titanium substituting for copper at the coincidence interface between Al-terminated θ-CuAl2(001) and O-terminated α-quartz SiO2(0001), one solute atom per 1.08 nm², with SiO2 strained 3.5% and -0.4% to fit a 3:5 surface-cell match at 15° rotation by r2SCAN (remark: not checked against measurements; an idealized interface, with no sites tried inside the SiO2; the partner has distorted; may depend strongly on the coverage; the conductor would break within itself first; the fracture surfaces are metastable; the bare oxygen-rich face may have a lower form) => free surface segregation energy, bulk CuAl2 substitutional site → CuAl2 fracture surface (negative when surface-bound) -0.59 eV
substitutional P on the Cu site at the coincidence-site interface of Al-terminated θ-CuAl2(001) and N-terminated WC-structured TaN(0001), one solute atom per 1.08 nm², with TaN strained 0.1% and -3.7% to fit a 3:15 surface-cell match at 15° rotation by r2SCAN (remark: not checked against measurements; an idealized interface, with no sites tried inside the TaN; the conductor would break within itself first; the fracture surfaces are metastable) => free surface segregation energy, bulk CuAl2 substitutional site → CuAl2 fracture surface (negative when surface-bound) -2.21 eV